Simulation summary

1. HgBe2Te3 (space group Cc): DD-r2SCANH with spin-orbit coupling calculated electronic band gap 1.94 eV
2. hexagonal NaAu5 (space group P6/mmm): r²SCAN calculated electronic band gap 0.00 eV
3. tetragonal Cd3SiO5 (tricadmium silicate) (space group P4/nmm): r²SCAN calculated electronic band gap 1.56 eV
4. orthorhombic Cs2Mg3O4 (space group Ibam): HSE06 calculated electronic band gap 4.80 eV
5. hexagonal ScSb (scandium antimonide) (space group P63/mmc): r2SCAN+rVV10 calculated electronic band gap 0.00 eV
6. Cs8Sn7PoI8O48 (space group C2): r2SCANh calculated electronic band gap 1.99 eV
7. tetragonal Mg17Co3O20 (space group I4/m): HSE06 calculated electronic band gap 4.49 eV
8. CuAu-I ordered InGaAs2: HSE06 calculated electronic band gap 0.71 eV [measured: Ga0.5In0.5As (alloy, F-43m): band gap = 0.72 eV (polycrystal, 300 K, direct, n = 5e16 to 2.5e18 cm-3, photoconductivity)]
9. orthorhombic La3VO7 (space group Pnma): HSE06 calculated electronic band gap 3.61 eV
10. rhombohedral Sr3Al(BO3)3 (space group R-3): DD-r2SCANH with spin-orbit coupling calculated electronic band gap 8.80 eV
11. monoclinic Be2B2O5 (space group C2): HSE06 calculated electronic band gap 8.54 eV
12. rhombohedral Sb2Te2S (space group R-3m): HSE06+D3 calculated electronic band gap 0.14 eV